Calculations on GaInZrTa [P4mm, no. 99] with PET-OMAD-S (machine-learned potential) yield a G_VRH of 36.39 GPa, a modulus of elasticity (Hill average) of 99.56 GPa, an elastic modulus C11 of 213.4 GPa, an elastic modulus C12 of 68.18 GPa, an elastic modulus C13 of 96.73 GPa and an elastic modulus C33 of 179.6 GPa.
With PET-OMat-S (machine-learned potential), we obtain for Zn₃NiCe₂ [Pmm2, no. 25] a G_VRH of 23.95 GPa, a modulus of elasticity (Hill average) of 63.12 GPa, an ω_max(Γ) of the simulation cell of 197.5 1/cm, a VRH Poisson's ratio of 0.318, a longitudinal wave velocity of the polycrystalline aggregate of 3.465 km s⁻¹ and a transverse elastic wave velocity in the polycrystal of 1.791 km s⁻¹.
With PET-OMat-S (machine-learned potential), we obtain for FeMn₃Ta₄ [Pmmm, no. 47] a G_VRH of 98.54 GPa, a modulus of elasticity (Hill average) of 257.3 GPa, an ω_max(Γ) of the simulation cell of 269.1 1/cm, a VRH Poisson's ratio of 0.306, a longitudinal wave velocity of the polycrystalline aggregate of 5.075 km s⁻¹ and a transverse elastic wave velocity in the polycrystal of 2.685 km s⁻¹.
With optPBE-vdW, we obtain for AgGaSe2 [P-4m2] a G_VRH of 15.34 GPa, a modulus of elasticity (Hill average) of 41.68 GPa, an elastic modulus C11 of 75.92 GPa, an elastic modulus C12 of 24.81 GPa, an elastic modulus C13 of 42.44 GPa and an elastic modulus C33 of 72.23 GPa.
With r²SCAN, we obtain for Bi₂O₃ [P-3m1, no. 164] a G_VRH of 31.55 GPa, a modulus of elasticity (Hill average) of 87.49 GPa, an elastic modulus C11 of 193.2 GPa, an elastic modulus C12 of 124.1 GPa, an elastic modulus C13 of 98.72 GPa and an elastic modulus C33 of 148.7 GPa. Measurements on Bi2O3 (β (tetragonal)) find a Young's modulus of 90 GPa (490 nm film on fused quartz, (021) oriented, nanoindentation).
Calculations on SnCs₂GeCl₂Br₄ [Cm, no. 8] (1 + 1 superlattice) with MACE-MPA-0 (machine-learned potential) yield a G_VRH of 6.68 GPa, a modulus of elasticity (Hill average) of 16.63 GPa, a VRH Poisson's ratio of 0.244, a longitudinal wave velocity of the polycrystalline aggregate of 2.335 km s⁻¹, a transverse elastic wave velocity in the polycrystal of 1.359 km s⁻¹ and a Debye temperature from elastic constants of 132.5 K.
With HSE06+D3, we obtain for SiSe₂ [Ibam, no. 72] a G_VRH of 4.81 GPa, a modulus of elasticity (Hill average) of 12.53 GPa and a VRH Poisson's ratio of 0.302.
With SevenNet-l3i5 (machine-learned potential), we obtain for GaInPt₂Si₂ [P-4m2, no. 115] (1 + 1 superlattice) a G_VRH of 11.10 GPa, a modulus of elasticity (Hill average) of 32.10 GPa, an ω_max(Γ) of the simulation cell of 272.1 1/cm, a VRH Poisson's ratio of 0.446, a longitudinal wave velocity of the polycrystalline aggregate of 3.452 km s⁻¹ and a transverse elastic wave velocity in the polycrystal of 1.077 km s⁻¹.
With MACE-MPA-0 (machine-learned potential), we obtain for LaRhPdBiAs [P4/nmm] a G_VRH of 25.15 GPa, a modulus of elasticity (Hill average) of 68.95 GPa, an elastic modulus C11 of 126.9 GPa, an elastic modulus C12 of 69.06 GPa, an elastic modulus C13 of 72.34 GPa and an elastic modulus C33 of 120.0 GPa.
Calculations on Ni₃Nb₂ [P4/nmm, no. 129] with MACE-MPA-0 (machine-learned potential) yield a G_VRH of 61.18 GPa, a modulus of elasticity (Hill average) of 163.4 GPa, an elastic modulus C11 of 191.8 GPa, an elastic modulus C12 of 161.2 GPa, an elastic modulus C13 of 123.4 GPa and an elastic modulus C33 of 304.1 GPa. As measured, Ni3Nb2 (amorphous) has a Young's modulus of 125 GPa.
With PET-OMAD-S (machine-learned potential), we obtain for Cu₂NaKTe₂ [P-3m1, no. 164] a G_VRH of 19.79 GPa, a modulus of elasticity (Hill average) of 49.24 GPa, an elastic modulus C11 of 101.6 GPa, an elastic modulus C12 of 39.08 GPa, an elastic modulus C13 of 11.63 GPa and an elastic modulus C33 of 28.13 GPa.
Calculations on Al₂Fe₄TiHf [P4/mmm, no. 123] (1 + 1 superlattice) with PET-OMat-S (machine-learned potential) yield a G_VRH of 92.78 GPa, a modulus of elasticity (Hill average) of 233.4 GPa, a VRH Poisson's ratio of 0.258, a longitudinal wave velocity of the polycrystalline aggregate of 5.940 km s⁻¹, a transverse elastic wave velocity in the polycrystal of 3.392 km s⁻¹ and a Debye temperature from elastic constants of 477.7 K.
With PBEsol, we obtain for GaAgSeS [Pmm2, no. 25] (3 + 3 superlattice) a G_VRH of 19.92 GPa, a modulus of elasticity (Hill average) of 54.27 GPa, a VRH Poisson's ratio of 0.362, a longitudinal wave velocity of the polycrystalline aggregate of 4.167 km s⁻¹, a transverse elastic wave velocity in the polycrystal of 1.936 km s⁻¹ and a Debye temperature from elastic constants of 229.8 K.
Calculations on In₃Hf [I4/mmm, no. 139] with PET-OMat-S (machine-learned potential) yield a G_VRH of 32.15 GPa, a modulus of elasticity (Hill average) of 84.91 GPa, an elastic modulus C11 of 127.3 GPa, an elastic modulus C12 of 52.14 GPa, an elastic modulus C13 of 52.57 GPa and an elastic modulus C33 of 141.5 GPa.
With PET-MAD-S 1.6 (machine-learned potential), we obtain for HfZrGe4 [C2/m] (2 + 2 superlattice) a G_VRH of 68.60 GPa, a modulus of elasticity (Hill average) of 168.6 GPa, a VRH Poisson's ratio of 0.228, a longitudinal wave velocity of the polycrystalline aggregate of 4.758 km s⁻¹, a transverse elastic wave velocity in the polycrystal of 2.823 km s⁻¹ and a Debye temperature from elastic constants of 355.1 K.
Calculations on OsN₂ [Pnnm, no. 58] with PET-OMat-S (machine-learned potential) yield a G_VRH of 207.4 GPa, a modulus of elasticity (Hill average) of 520.4 GPa, a VRH Poisson's ratio of 0.254, a longitudinal wave velocity of the polycrystalline aggregate of 6.936 km s⁻¹, a transverse elastic wave velocity in the polycrystal of 3.982 km s⁻¹ and a Debye temperature from elastic constants of 627.7 K.
Calculations on CoIr₂Fe [P4/mmm, no. 123] with r2SCAN+rVV10 (remark: doubtful) yield a G_VRH of 99.49 GPa, a modulus of elasticity (Hill average) of 250.8 GPa, an elastic modulus C11 of 232.6 GPa, an elastic modulus C12 of 97.09 GPa, an elastic modulus C13 of 172.9 GPa and an elastic modulus C33 of 313.8 GPa.
Calculations on fluorite-type PtAl2 [Fm-3m] with MACE-MPA-0 (machine-learned potential) yield a G_VRH of 36.96 GPa, a modulus of elasticity (Hill average) of 100.3 GPa, an elastic modulus C11 of 152.6 GPa, an elastic modulus C12 of 99.71 GPa, an elastic modulus C44 of 46.23 GPa and a VRH Poisson's ratio of 0.357.
Calculations on AuFeY₂ [P4/mmm, no. 123] with PET-OMat-S (machine-learned potential) yield a G_VRH of 26.84 GPa, a modulus of elasticity (Hill average) of 70.96 GPa, an elastic modulus C11 of 104.2 GPa, an elastic modulus C12 of 31.04 GPa, an elastic modulus C13 of 55.75 GPa and an elastic modulus C33 of 110.6 GPa.
With MACE-MPA-0 (machine-learned potential), we obtain for Cd₂Hg₂S₂TeSe [R3m, no. 160] (1 + 1 superlattice) a G_VRH of 12.91 GPa, a modulus of elasticity (Hill average) of 34.99 GPa, an elastic modulus C11 of 62.03 GPa, an elastic modulus C12 of 30.47 GPa, an elastic modulus C13 of 27.40 GPa and an elastic modulus C33 of 66.61 GPa.
With PET-OMat-S (machine-learned potential), we obtain for Ni₂Rh₄WTa [Amm2, no. 38] (1 + 1 superlattice) a G_VRH of 115.4 GPa, a modulus of elasticity (Hill average) of 300.5 GPa, an ω_max(Γ) of the simulation cell of 270.4 1/cm, a VRH Poisson's ratio of 0.302, a longitudinal wave velocity of the polycrystalline aggregate of 5.508 km s⁻¹ and a transverse elastic wave velocity in the polycrystal of 2.931 km s⁻¹.
Calculations on CoFeC [P2₁2₁2, no. 18] (2 + 2 superlattice) with PET-OMat-S (machine-learned potential) yield a G_VRH of 90.58 GPa, a modulus of elasticity (Hill average) of 239.8 GPa, a VRH Poisson's ratio of 0.324, a longitudinal wave velocity of the polycrystalline aggregate of 6.788 km s⁻¹, a transverse elastic wave velocity in the polycrystal of 3.464 km s⁻¹ and a Debye temperature from elastic constants of 549.5 K.
Calculations on Mg₂SrBaSi₂ [P4mm, no. 99] with PET-OMAD-S (machine-learned potential) yield a G_VRH of 27.54 GPa, a modulus of elasticity (Hill average) of 66.55 GPa, an elastic modulus C11 of 87.17 GPa, an elastic modulus C12 of 9.42 GPa, an elastic modulus C13 of 22.05 GPa and an elastic modulus C33 of 62.03 GPa.
With MACE-MPA-0 (machine-learned potential), we obtain for Ta2Cu3Ni3 [P-6m2] a G_VRH of 59.16 GPa, a modulus of elasticity (Hill average) of 159.2 GPa, an elastic modulus C11 of 247.6 GPa, an elastic modulus C12 of 149.6 GPa, an elastic modulus C13 of 109.5 GPa and an elastic modulus C33 of 309.3 GPa.